With harmonic transition-state theory on rev-vdW-DF2, we obtain for the decomposition of surface-bound MoBr4 to surface-bound MoBr3 and Br on Mo(110) already carrying 5.3 Br adatoms per nm² (periodic surface cell of 1.12 square nanometres) (remark: this method missed its lab check on clean surfaces' barriers; the layer rearranges into a higher form than its reference, and a lower one may exist; the barrier may be too high, as the path starts above the reactants' lowest state; no saddle, and the path may rise further) a log10 of the backward rate constant in s⁻¹ (300 °C, per site at unit coverages) of 2.4. Calculations on the reaction Ti(C6H6)2* → Ti(C6H6)* + C6H6* on Si-terminated C54-TiSi2(111) precovered with 17.6 Si per nm² (1.82 nm² cell) with harmonic transition-state theory on rev-vdW-DF2 (remark: this method missed its lab check on clean surfaces' barriers; the surface itself rearranges; the layer rearranges into a lower form than its reference; an adsorbed state may be short-lived; the layer is metastable; DFT didn't follow the whole path) yield a log10 of the backward rate constant in s⁻¹ (300 °C, per site at unit coverages) of -5.3. With harmonic transition-state theory on rev-vdW-DF2, we obtain for *SiH3OH → *SiH2OH + *H over Ru(0001) (remark: this method missed its lab check on barriers; a bond is so stretched that an adsorbate may be little more than its pieces; it probably has a faster way to split; no saddle was found on the path; a reactant or product has no intact minimum) a log10 of the backward rate constant in s⁻¹ (300 °C, per site at unit coverages) of 7.6. Calculations on the reaction SiH3SiHSiH3* → SiH3SiH* + SiH3* on Si-terminated CoSi2(111) with harmonic transition-state theory on r²SCAN+rVV10//rev-vdW-DF2 (remark: the same calculation in rev-vdW-DF2 missed its lab check on barriers; the saddle has no imaginary mode on a rigid slab) yield a log10 of the backward rate constant in s⁻¹ (300 °C, per site at unit coverages) of 9.2. With harmonic transition-state theory on r²SCAN+rVV10//rev-vdW-DF2, we obtain for the reaction AlH(acac)* → Al(acac)* + H* on Al/Ir-terminated IrAl(110) (acac: acetylacetonate) (remark: the same calculation in rev-vdW-DF2 missed its lab check on barriers) a log10 of the backward rate constant in s⁻¹ (300 °C, per site at unit coverages) of 11.4. With harmonic transition-state theory on r²SCAN+rVV10//rev-vdW-DF2, we obtain for F atom transfer from adsorbed SiFI3 to the Si-terminated (112) surface of tetragonal MoSi2, leaving SiI3* (remark: the same calculation in rev-vdW-DF2 missed its lab check on barriers; the path may rise further; a lower path, on which other bonds change too, may exist; the barrier may be far too high, as the path may not begin at the reactant's lowest pose; only an estimate, as no saddle converged) a log10 of the backward rate constant in s⁻¹ (300 °C, per site at unit coverages) of -9.1 and a log10 of the reaction probability per collision from the gas (300 °C) of -6.9. Calculations on *SiI2N(C(CH3)(NCH3))(CH3) → *Me-amd + *SiI2 on NiSi(111) (Ni/Si-term.) (Me-amd: N,N'-dimethylacetamidinate) with harmonic transition-state theory on r²SCAN+rVV10//rev-vdW-DF2 (remark: the same calculation in rev-vdW-DF2 missed its lab check on barriers; the surface itself rearranges; a bond is so stretched that an adsorbate may be little more than its pieces; only an estimate, as no saddle converged) yield a log10 of the backward rate constant in s⁻¹ (300 °C, per site at unit coverages) of 1.3. With harmonic transition-state theory on RPBE//rev-vdW-DF2, we obtain for the reaction SiF2I2* → SiFI2* + F* on Si-terminated IrSi(011) (axes b < a < c) (remark: only an estimate, as no saddle converged) a log10 of the backward rate constant in s⁻¹ (300 °C, per site at unit coverages) of -6.1 and a log10 of the reaction probability per collision from the gas (300 °C) of -12.7.